Calculated properties

Formula & Case & Theory & Remark & Depth of the Fermi level below the VBM (pristine host, same hole density, compensating jellium) [eV] \\
\hline
heavily doped GaP (F-43m) with 3.12% substitution of Ga by Zn ([Zn] = 7.7×10²⁰ cm⁻³) & periodic array of neutral dopants, at the undoped r2SCAN lattice, no spin-orbit coupling & LAK on r2SCAN geometries & not checked against measurements & 0.207 \\
GaSb (F-43m) with 6.25% of the Ga atoms replaced by Be (1.1×10²¹ cm⁻³) & periodic array of neutral dopants, at the undoped r2SCAN+rVV10 lattice, no spin-orbit coupling & HSE06 on r2SCAN geometries & not checked against measurements & 0.388 \\
heavily doped GaSb (F-43m) with 3.12% substitution of Ga by Ca ([Ca] = 5.5×10²⁰ cm⁻³) & periodic array of neutral dopants, at the undoped r2SCAN+rVV10 lattice, site symmetry 3m, no spin-orbit coupling & LAK on r2SCAN geometries & not checked against measurements; another form is close in energy, and other methods may prefer it & 0.254 \\
heavily doped SiGe (F-43m) with 3.12% substitution of Si by Mg ([Mg] = 7.3×10²⁰ cm⁻³) & ordered alloy, periodic array of neutral dopants, at the undoped r2SCAN lattice, no spin-orbit coupling & TASK on r2SCAN geometries & not checked against measurements & 0.498 \\